Computed values

orthorhombic LaCuIn2 (100) in Cmcm, 9.0-Å-thick slab | r2SCAN | calculated band gap 0.00 eV
tetragonal Si3Ge2Sn in I-4m2 | MS-B86bl | calculated band gap 0.41 eV
monoclinic NbSn3S8 in P2/m, free-standing 2D crystal, 1 layer thick | HSE06+D3(BJ) | calculated band gap 0.00 eV
Cs2LuAgF6 in Fm-3m | HSE06 | calculated band gap 5.21 eV
tetragonal Fe4GaSn2Ge in I4mm | r2SCAN | calculated band gap 0.00 eV
trigonal Mn2GeI6 in P-31m, free-standing 2D crystal, layer count 2 | HSEsol (remark: not the ground state) | calculated band gap 3.36 eV
SrCa2Ir in Cmcm, (001) surface, 9.2 Å film | HSE06 | calculated band gap 0.00 eV
AgCu7 in I4/mmm | HSE06 | calculated band gap 0.00 eV
tetragonal Pt5Ag (110) in P4/mmm, 5.9-Å-thick slab | HSE06 | calculated band gap 0.00 eV
orthorhombic TaFeGe (010) in Pnma, 3.8-Å-thick slab | TM | calculated band gap 0.00 eV
trigonal Ir3Si2 (11-20) in P-3m1, 7.9-Å-thick slab | HSE12 | calculated band gap 0.00 eV
Pb4Hg4Se7S in P3m1 | HSE06 | calculated band gap 1.02 eV
trigonal CoAl3 in P-3m1 | HSE06 | calculated band gap 0.00 eV
orthorhombic TmSeO3Cl (010) in Pnma, 6.9-Å-thick slab | HISS | calculated band gap 5.35 eV
Th2Ge, (101) surface slab, approx. thickness 12 Å, Ga instead of the outermost Ge | HSE06 | calculated band gap 0.00 eV
TiNiGe, (110) surface slab, about 8 Å thick, orientation given in the ordered crystal's axes, with tin in place of the outermost germanium | PBEsol+DMFT | calculated band gap 0.00 eV